{"compound": "Br5K2Pr", "space_group": "Pnma, orthorhombic", "method": "r2SCAN+rVV10", "compression modulus [GPa]": 21}
{"compound": "LaO3Pd", "space_group": "R-3c, rhombohedral", "method": "r2SCAN", "free-carrier plasma energy without interband screening [eV]": 3.58, "lowest bare plasma energy over all polarisations [eV]": 3.48, "position of the lowest plasmon resonance [eV]": 12.00, "solar absorptance α_s (opaque) [%]": 63, "luminous transmittance of a 10 nm thick film [%]": 57, "width of the hyperbolic frequency range [eV]": 0.00}
{"compound": "F5NiSb", "space_group": "P-1, triclinic", "method": "r2SCAN+U", "electron effective mass at 5° from [1−10] [m0]": 1.6, "electron effective mass at 15° from [111] [m0]": 6.0}
{"compound": "As2PRb2", "space_group": "Fmmm, orthorhombic", "method": "r2SCAN+rVV10", "splitting of the top two valence bands [eV]": 0.60}